In₆SSe₄Te, free-standing 2D crystal, +3.2% in-plane uniaxial strain perpendicular to the shortest lattice vector, other dimensions fixed; HSE06@PBE; computed minimum direct band gap 1.935 eV
AlN₂Y in P4/mmm, #123, lattice fixed to that of ScAlN₂; PW91; computed minimum direct band gap 0.469 eV
Au₂CsGe₈Rb₅ in Pmm2, #25, -0.8% biaxial strain parallel to (001); rev-vdW-DF2; computed minimum direct band gap 0.924 eV
Na₄SnO₄ (sodium orthostannate) in P1̄, #2; PBE0@PBE; computed minimum direct band gap 4.494 eV